{"compound": "ScZrGa", "space_group": "P4/nmm", "method": "SevenNet-l3i5 (machine-learned potential)", "remark": "doubtful: it relaxed to a cell whose proportions differ from the given one's by over 8%", "C44 [GPa]": 31.53, "ν_VRH": 0.379, "polycrystalline longitudinal elastic wave velocity v_l [km/s]": 4.348, "v_t (polycrystal) [km/s]": 1.920, "Θ_D (elastic) [K]": 234.5}
{"compound": "ordered GaP₀.₂Sb₀.₈", "space_group": "R3m", "method": "PET-OMAD-S (machine-learned potential)", "C44 [GPa]": 24.25, "ν_VRH": 0.276, "Vickers hardness (empirical model) [GPa]": 4.143, "polycrystalline longitudinal elastic wave velocity v_l [km/s]": 4.061, "v_t (polycrystal) [km/s]": 2.258, "Θ_D (elastic) [K]": 250.3}
{"compound": "Cu₂ZnHfSe₄", "space_group": "I-4", "method": "PET-OMAD-S (machine-learned potential)", "C44 [GPa]": 20.81, "ν_VRH": 0.391, "polycrystalline longitudinal elastic wave velocity v_l [km/s]": 3.740, "v_t (polycrystal) [km/s]": 1.585, "Θ_D (elastic) [K]": 189.3}
{"compound": "Ga₄AlP₄As", "space_group": "I-4m2", "method": "GFN1-xTB (tight binding)", "C44 [GPa]": 46.63, "ν_VRH": 0.268, "Vickers hardness (empirical model) [GPa]": 5.536, "polycrystalline longitudinal elastic wave velocity v_l [km/s]": 5.568, "v_t (polycrystal) [km/s]": 3.137, "Θ_D (elastic) [K]": 368.1}
{"compound": "Al3Ga", "space_group": "Pm-3m", "method": "GGA-PBEsol", "C44 [GPa]": 21.02, "ν_VRH": 0.408, "polycrystalline longitudinal elastic wave velocity v_l [km/s]": 4.973, "v_t (polycrystal) [km/s]": 1.956, "Θ_D (elastic) [K]": 260.1}
{"compound": "Zn₄SSe₂Te", "space_group": "I-42m", "method": "PET-MAD-S 1.6+D3(BJ) (machine-learned potential)", "C44 [GPa]": 40.50, "ν_VRH": 0.295, "polycrystalline longitudinal elastic wave velocity v_l [km/s]": 4.381, "v_t (polycrystal) [km/s]": 2.363, "Θ_D (elastic) [K]": 276.9}
{"compound": "Hg₇S₂Se₂Te₃", "space_group": "R3m", "method": "GGA-PBEsol", "C44 [GPa]": 11.81, "ν_VRH": 0.370, "polycrystalline longitudinal elastic wave velocity v_l [km/s]": 2.886, "v_t (polycrystal) [km/s]": 1.312, "Θ_D (elastic) [K]": 141.4}
{"compound": "ZnCN₂", "space_group": "R-3m", "method": "PET-OMAD-S (machine-learned potential)", "C44 [GPa]": 7.49, "Γ-point frequency of the computational cell's topmost phonon branch [cm^-1]": 2056, "ν_VRH": 0.389}